First-principles data

| formula | symmetry | theory | remark | result | experimental value |
|---|---|---|---|---|---|
| ZnMo3Te2Se2 | P1, No. 1 | r2SCANh | - | calculated lowest direct bandgap 1.46 eV; calculated band gap including spin-orbit coupling 1.28 eV; mass per unit volume 7.20 g/cm3 | - |
| LiLuZnP2 | P3m1 | HSE06 | - | calculated lowest direct bandgap 2.37 eV; mass per unit volume 5.72 g/cm3; E_hull (compound itself excluded from the hull) 36 meV atom⁻¹ | - |
| Sr3Y3N5 | Cm | PBEsol | - | calculated lowest direct bandgap 0.67 eV | - |
| Cs4Mg3Hg3Te8 | C2, No. 5 | r2SCAN+rVV10 | - | calculated lowest direct bandgap 1.90 eV | - |
| Ba3Nb6Si4O26 | P31m, No. 157 | HSE06 | - | calculated lowest direct bandgap 4.35 eV | - |
| Na3CrF6 | P21/c | HSE06 | - | calculated lowest direct bandgap 6.01 eV; mass per unit volume 3.13 g/cm3; E_hull (compound itself excluded from the hull) -34 meV atom⁻¹ | - |
| K2CdTiSe4 | I-42m, No. 121 | r2SCANh | - | calculated lowest direct bandgap 2.78 eV; calculated band gap including spin-orbit coupling 2.67 eV; mass per unit volume 4.15 g/cm3; E_hull (compound itself excluded from the hull) 28 meV atom⁻¹ | - |
| BaTeF6 | P21, No. 4 | HSE06 | - | calculated lowest direct bandgap 6.20 eV | - |
| ordered Sn0.5Ge0.5O2 | Cmmm, No. 65 | HSE06 | - | calculated lowest direct bandgap 3.05 eV; calculated band gap including spin-orbit coupling 3.05 eV | - |
| trifluoramine oxide | R3m, No. 160 | HSE06 | - | calculated lowest direct bandgap 8.02 eV | - |
| Zn2Mn2GeO8 | C2/m, No. 12 | HSE06 | - | calculated lowest direct bandgap 3.24 eV | - |
| PrBiHf2O7 | Ima2 | HSE06 | 4f levels left out | calculated lowest direct bandgap 4.73 eV | - |
| Gd2Po2O7 | Fd-3m, No. 227 | HSE06 | - | calculated lowest direct bandgap 2.48 eV; calculated band gap including spin-orbit coupling 2.26 eV | - |
| wurtzite indium nitride | P63mc, No. 186 | r2SCAN | - | calculated lowest direct bandgap 0.07 eV | band gap 0.7 eV (wurtzite, 298 K, approximate) |
| Ag2InGaTe3Se | P1, No. 1 | HSE06 | - | calculated lowest direct bandgap 1.07 eV | - |
| SrSb2Te10 | C2221, No. 20 | HSE06 | - | calculated lowest direct bandgap 0.99 eV; calculated band gap including spin-orbit coupling 0.57 eV | - |
| RbHf6(CN2)2F21 | C2/m, No. 12 | r2SCANh | - | calculated lowest direct bandgap 4.85 eV; mass per unit volume 5.07 g/cm3 | - |
| Cu2MnS2 | C2, No. 5 | HSE06 | - | calculated lowest direct bandgap 1.98 eV | - |
| HgSe4 | P3121, No. 152 | HSE06 | - | calculated lowest direct bandgap 1.83 eV | - |
| Ca2CoTeO6 | P21/c | r2SCAN+U | - | calculated lowest direct bandgap 2.78 eV; calculated band gap including spin-orbit coupling 2.78 eV | - |
| Si3As4O12 | C2 | HSE06 | - | calculated lowest direct bandgap 4.93 eV; calculated band gap including spin-orbit coupling 4.88 eV | - |
| Al4Si3N8 | P3m1 | HSE06 | - | calculated lowest direct bandgap 3.74 eV | - |
| nitrosonium hexafluorophosphate | P21, No. 4 | r2SCAN+rVV10 | - | calculated lowest direct bandgap 2.84 eV | - |
| Be3SiSb2Te2 | P-4m2 | HSE06 | - | calculated lowest direct bandgap 1.56 eV; calculated band gap including spin-orbit coupling 1.25 eV | - |